Crystal  System  Functional  Remark  Result
regular Hf atom (as a self-trapping site) near the interface of amorphous HfO2 on amorphous In3GaZn2O8  2.4 Å into the amorphous HfO2 from interface 1, at a site bonded to 6 O, Fermi level at the VBM of amorphous In3GaZn2O8  HSE06  one site in one model; not checked against measurements  formation energy relative to the as-built neutral site at charge 0 0.00 eV
regular O atom (as a self-trapping site) near the interface of amorphous Al2O3 on amorphous InGaZn4O7  3.0 Å into the amorphous Al2O3 from interface 1, at a site bonded to 2 Al, Fermi level at the VBM of amorphous InGaZn4O7  HSE06  one site in one model; not checked against measurements  formation energy relative to the as-built neutral site at charge +1 -0.10 eV; formation energy relative to the as-built neutral site at charge 0 0.00 eV
a regular Si atom (as a self-trapping site) near the interface of SiO2 on Si(001) (model 3)  4.1 Å into the amorphous SiO2 from interface 2, at a site bonded to 4 O, Fermi level at the VBM of Si  HISS  one site in one model; not checked against measurements  formation energy relative to the as-built neutral site at charge 0 0.00 eV